[PET-OMat-S+D3(BJ) (machine-learned potential)] In2Ga2P3As (R3m), +1.5% biaxial strain in the (0001) plane: energy difference ΔE with respect to the unstrained lattice = 4.284 meV/atom, mean biaxial stress (tension positive) = 1.949 GPa
[PBE] BiNbSe4, sheet, -0.75% uniaxial strain in its plane, at right angles to a shortest lattice vector: energy difference ΔE with respect to the unstrained lattice = 0.481 meV/atom, in-plane uniaxial stress (+ tensile, − compressive) = -0.458 N/m
[PET-OMat-S (machine-learned potential)] SrLaGaO4 (I4mm), +1% biaxial strain in the (110) plane: energy difference ΔE with respect to the unstrained lattice = 2.149 meV/atom, mean biaxial stress (tension positive) = 2.454 GPa
[MACE-MPA-0 (machine-learned potential)] In2GaAlO6 (Cm), +6.75% shear strain between [001] and [010]: energy difference ΔE with respect to the unstrained lattice = 2.556 meV/atom, tangential stress = 0.936 GPa
[PET-OMAD-S (machine-learned potential)] HT-clinoenstatite magnesium metasilicate, [010] axis strained by +2%, remaining dimensions unchanged: energy difference ΔE with respect to the unstrained lattice = 2.042 meV/atom, stress along the uniaxial loading direction (positive for tension) = 2.933 GPa
[rev-vdW-DF2] AlGeNTi (P-6m2, hexagonal), -1% biaxial strain parallel to (0001): energy difference ΔE with respect to the unstrained lattice = 2.029 meV/atom, mean biaxial stress (tension positive) = -2.045 GPa
[rigid-ion Morse (force field)] MgZn2O3 (P3m1), -3% biaxial strain in the (0001) plane, other dimensions held: energy difference ΔE with respect to the unstrained lattice = 23.59 meV/atom, mean biaxial stress (tension positive) = -11.48 GPa
[PET-OMAD-S (machine-learned potential)] WPtPd (Imm2), -3.6% biaxial strain in the (001) plane: energy difference ΔE with respect to the unstrained lattice = 69.58 meV/atom, mean biaxial stress (tension positive) = -21.82 GPa
[SevenNet-0 (machine-learned potential)] ordered Si0.5Ge0.5 (Cm, monoclinic), +1.5% [001]/[010] shear strain: energy difference ΔE with respect to the unstrained lattice = 0.437 meV/atom, tangential stress = 0.427 GPa
[PBEsol] zinc-blende hafnium carbide (F-43m, cubic), +1.5% [001] uniaxial strain: energy difference ΔE with respect to the unstrained lattice = 0.262 meV/atom, stress along the uniaxial loading direction (positive for tension) = 0.493 GPa
[PBEsol] indium gallium aluminum nitride (In2Ga3AlN6) (Cm, monoclinic), -0.75% biaxial strain parallel to (100): energy difference ΔE with respect to the unstrained lattice = 1.659 meV/atom, mean biaxial stress (tension positive) = -2.711 GPa
[PET-MAD-S 1.6 (machine-learned potential)] ordered Zr0.5Ti0.5Si2 (Amm2, orthorhombic), +1% biaxial strain parallel to (001): energy difference ΔE with respect to the unstrained lattice = 2.812 meV/atom, mean biaxial stress (tension positive) = 2.885 GPa
[MACE-MPA-0 (machine-learned potential)] zinc-blende mercury selenide, -2.4% biaxial strain parallel to (111): energy difference ΔE with respect to the unstrained lattice = 8.265 meV/atom, mean biaxial stress (tension positive) = -1.786 GPa
[SevenNet-l3i5 (machine-learned potential)] Ru-Co compound Ru7Co (Pmmm, orthorhombic), +2.4% biaxial strain parallel to (001): energy difference ΔE with respect to the unstrained lattice = 21.22 meV/atom, mean biaxial stress (tension positive) = 10.20 GPa
[CHGNet 0.3.0 (machine-learned potential)] perovskite rubidium manganese fluoride, +2% biaxial strain parallel to (001): energy difference ΔE with respect to the unstrained lattice = 4.142 meV/atom, mean biaxial stress (tension positive) = 1.883 GPa
[PBE] Ge2RuSi2Zr (C2, monoclinic), -2% [010] uniaxial strain: energy difference ΔE with respect to the unstrained lattice = 2.328 meV/atom, stress along the uniaxial loading direction (positive for tension) = -2.403 GPa
[PBE] ordered Ge0.25Si0.75 (R3m, rhombohedral), -3% biaxial strain parallel to (0001): energy difference ΔE with respect to the unstrained lattice = 25.10 meV/atom, mean biaxial stress (tension positive) = -6.579 GPa
[MACE-MPA-0 (machine-learned potential)] ordered TlGaSe0.5Te1.5 (Fmm2, orthorhombic), -0.75% [100] uniaxial strain: energy difference ΔE with respect to the unstrained lattice = 0.347 meV/atom, stress along the uniaxial loading direction (positive for tension) = -0.455 GPa
[PET-MAD-S 1.6+D3(BJ) (machine-learned potential)] 1T-HfS2 (P-3m1), -1% biaxial strain in the (0001) plane: energy difference ΔE with respect to the unstrained lattice = 2.337 meV/atom, mean biaxial stress (tension positive) = -1.720 GPa
[PET-OMat-S (machine-learned potential)] Cd3PSb (Pmm2, orthorhombic), -0.5% biaxial strain parallel to (001): energy difference ΔE with respect to the unstrained lattice = 0.270 meV/atom, mean biaxial stress (tension positive) = -0.312 GPa
[PET-MAD-S 1.6+D3(BJ) (machine-learned potential)] ordered Sn0.5Si0.5C (P3m1, trigonal), -2% [0001] uniaxial strain: energy difference ΔE with respect to the unstrained lattice = 6.789 meV/atom, stress along the uniaxial loading direction (positive for tension) = -8.425 GPa
[PET-OMat-S (machine-learned potential)] ordered Mg0.5Zn0.5S0.5Se0.25Te0.25 (P1, triclinic), -3% biaxial strain parallel to (001), zero out-of-plane strain: energy difference ΔE with respect to the unstrained lattice = 16.87 meV/atom, mean biaxial stress (tension positive) = -3.815 GPa
[SevenNet-0 (machine-learned potential)] strontium zirconium titanium oxide (Sr3ZrTi2O9) (P-3m1, trigonal), +3% [0001] uniaxial strain: energy difference ΔE with respect to the unstrained lattice = 6.611 meV/atom, stress along the uniaxial loading direction (positive for tension) = 5.395 GPa
[PET-OMat-S+D3(BJ) (machine-learned potential)] W2MoS3Se3 (Cm), +1.6% biaxial strain in the (001) plane, other dimensions held: energy difference ΔE with respect to the unstrained lattice = 3.987 meV/atom, mean biaxial stress (tension positive) = 2.041 GPa
[SevenNet-l3i5 (machine-learned potential)] ordered In0.5Ga1.5O3 (Cm, monoclinic), +1% biaxial strain parallel to (010): energy difference ΔE with respect to the unstrained lattice = 1.957 meV/atom, mean biaxial stress (tension positive) = 2.609 GPa
[PBEsol] MgScS2I (I-4m2), +1.5% biaxial strain in the (001) plane: energy difference ΔE with respect to the unstrained lattice = 1.776 meV/atom, mean biaxial stress (tension positive) = 0.744 GPa
[PBE] barium hafnium titanium oxide (Ba3HfTi2O9) (Pmm2, orthorhombic), -1.6% [010] uniaxial strain: energy difference ΔE with respect to the unstrained lattice = 2.689 meV/atom, stress along the uniaxial loading direction (positive for tension) = -3.787 GPa
[PET-OMat-S (machine-learned potential)] cesium silver fluoride (CsAgF3) (I4/mcm, tetragonal), -2.4% biaxial strain parallel to (100): energy difference ΔE with respect to the unstrained lattice = 5.177 meV/atom, mean biaxial stress (tension positive) = -1.894 GPa
[PET-MAD-S 1.6 (machine-learned potential)] HfTi3O8 (C2/m), -1% biaxial strain in the (100) plane: energy difference ΔE with respect to the unstrained lattice = 2.148 meV/atom, mean biaxial stress (tension positive) = -3.149 GPa
[PET-OMat-S (machine-learned potential)] ordered Hg0.5Zn0.5Se (P3m1, trigonal), -1.2% [1-100] uniaxial strain: energy difference ΔE with respect to the unstrained lattice = 0.597 meV/atom, stress along the uniaxial loading direction (positive for tension) = -0.583 GPa
[PBEsol] In2Ga2As3Sb (R3m), +0.75% uniaxial strain along [0001]: energy difference ΔE with respect to the unstrained lattice = 0.374 meV/atom, stress along the uniaxial loading direction (positive for tension) = 0.764 GPa
[PET-OMat-S (machine-learned potential)] CoRh2O4 (cobalt rhodite) (Fd-3m, cubic), -2.25% biaxial strain parallel to (001), zero out-of-plane strain: energy difference ΔE with respect to the unstrained lattice = 14.16 meV/atom, mean biaxial stress (tension positive) = -9.274 GPa